1. monoclinic Bi2 In1 Na1 O6 (No. 4): r²SCAN shear modulus 52 GPa, Young's modulus 133 GPa
2. triclinic Al1 H1 O6 Si2 (No. 2): HSE06 theoretical band gap 7.61 eV